RPBE on rescaled r2SCAN geometries run on Nb4N3 [I4/mmm], H_i center, under 1 bar of H2, if no compound forms (remark: not checked against measurements) finished: log₁₀ solubility of H (H/host atomic ratio) at 800 °C = -2.1
PBEsol ΔSCF on r2SCAN+rVV10 geometries run on clean monoclinic HfO2(-111) slab, F atom (bonded to 2 Hf of the surface; F-surface Hf 2.11 to 2.14 Å) of the adsorbed product of the step WF5* → WF4* + F* (earlier: WF6 dissociates at its bond to F), coverage 0.76 per nm² (remark: its lab check passed, but had no case like this; the product may have lower forms) finished: EB(F 1s) (adsorbate-free surface E_vac = 0, calibrated to one experimental line) = 690.43 eV
harmonic transition-state theory on rev-vdW-DF2 run on the reaction Ni(tmeda)Cl* + Al(CH3)2Cl2* → Ni(tmeda)(CH3)Cl* + Al(CH3)Cl2* on Al-terminated NiAl(100), tmeda: tetramethylethylenediamine (remark: this method missed its lab check on barriers) finished: log10 k_fwd (s⁻¹ per site, unit coverages) at 200 °C = -5.8, log10 k_fwd (s⁻¹ per site, unit coverages) at 300 °C = -2.7, log10 k_fwd (s⁻¹ per site, unit coverages) at 400 °C = -0.6
r2SCAN on HSE06 geometries run on wurtzite ZnO [P6_3mc], Cu_Zn-Na_Zn, charge 0, spin 1, about Cs symmetry, nucleus: O with 1 Cu at 1.89 Å and 3 Zn at 2.02 to 2.04 Å, 1.89 Å from the atom with the most spin, mean of 2 alike (remark: in a test radical the isotropic part was over 25% off the all-electron value) finished: ¹⁷O hyperfine coupling (Axx + Ayy + Azz)/3 = -25.9 MHz, A_dip(¹⁷O) (A∥ = A_iso + 2A_dip) = -15.3 MHz
HSE06 at r2SCAN's lattice run on ordered Hf0.5Zr0.5O2 [Pc], N_O-Y_Zr, polar orthorhombic phase, Hf and Zr in alternate (001) planes, charge +3, at a 3-fold site of O, C1 symmetry, local vibrational mode: the highest of 2, mainly a stretch of O-N (remark: its lab check passed, but had no case like this) finished: harmonic vibrational frequency = 1225 1/cm
RPBE on rescaled rev-vdW-DF2 geometries run on palladium replacing one silicon atom 2.3 Å beneath the tetragonal MoSi2(110) surface terminated by molybdenum and silicon (remark: the same calculation in rev-vdW-DF2 missed its lab check on pure metals) finished: Pd_Si defect formation energy with chemical potentials from solid Pd and solid Si = 2.09 eV, seg. energy (ref. like site at depth 4.5 Å, negative favors this site) = -0.19 eV
harmonic transition-state theory on r2SCAN+rVV10//rev-vdW-DF2 run on the reaction Ru(PhEt)(chd)* → Ru(cyclo[C(CH2CH2)CHCHCHCHCH])(chd)* + H* on Ru(10-15) precovered with 1.2 PhEt per nm², 1.69 nm² cell, PhEt: ethylbenzene, chd: 1,3-cyclohexadiene (remark: the same calculation in rev-vdW-DF2 missed its lab check on clean surfaces' barriers; may be too fast, as any rise to the separated fragments isn't counted) finished: decadic logarithm of the reactive sticking coefficient at 300 °C in the absence of blocking by the layer = 0.0
PBEsol ΔSCF on r2SCAN geometries run on rutile TiO2 [P42/mnm], Cu on Ti's site, charge -3, atom: O with 2 Ti at 1.87 Å and 1 Cu at 2.01 Å, 2.0 Å from the defect (remark: such values missed their lab check) finished: O 1s binding energy shift with respect to the pristine bulk = 0.19 eV
LAK on r2SCAN geometries run on GaP (F-43m) with Ge on 3.12% of the P sites (7.7×10²⁰ cm⁻³), periodic array of neutral dopants, at the undoped r2SCAN lattice, no spin-orbit coupling (remark: not checked against measurements; the mass is rough, as the band is strongly mixed) finished: v_doped/v_undoped (band velocity at the Fermi surface, supercell folding corrected) = 0.98
HSE06 run on zincblende GaAs [F-43m], Pd_Ga center, in its lowest form at each charge (remark: the spin is unsure) finished: ΔV_rel (q = +1, EF = EV) = 0.1 Å^3, relaxation volume for q = +1, EF at the CBM = 18.8 Å^3, biaxial strain coefficient of the defect formation energy ((001) plane, tensile positive), lowest value over all orientations, charge state +1, Fermi energy at the valence-band edge = -62 meV/%, max. slope of formation energy vs. (001) biaxial tensile strain across orientational variants of the defect, q = +1, EF = VBM = 30 meV/%, rate of change of the formation energy with uniaxial-stress tensile strain along [110], q = +1, Fermi energy at the valence band edge, lowest value over orientations = -30 meV/%, max. dE_f/dε over orientations (uniaxial stress ∥ [110], tensile ε > 0, q = +1, EF = E_VBM) = 15 meV/%
PBE0-D3(BJ)/SMD//B3LYP-D4 run on H2O2 + W(O)2(OH)(NHW(O)2(OH)) → W(O)2(OH)(NH2) + W(O)2(OH)(OOH) (in water), undissociated molecules at 1 mol/L in pure water, no explicit solvent (remark: checked against only a few measurements) finished: change in Gibbs energy on reaction at 25 °C = -30.6 kJ mol⁻¹
r²SCAN run on zincblende Si0.5Ge0.5 [F-43m], Ga_Si-O_i, an ordered alloy, charge -1, Cs symmetry, local vibrational mode: the highest of 3, mainly a stretch of Si-O finished: kinetic energy distribution (KED) fraction for the O atom in the defect = 0.76, mode KE fraction on one Si (1.61 Å from defect O) = 0.23, angle between ⟨111⟩ and the displacement of the defect O atom = 8 °